Cs₂Hg₃Te₄ (P4₂/mcm); r2SCAN+rVV10; bulk modulus 20 GPa
Hf₄TiGa₃ (I4/mcm); PBE; bulk modulus 118 GPa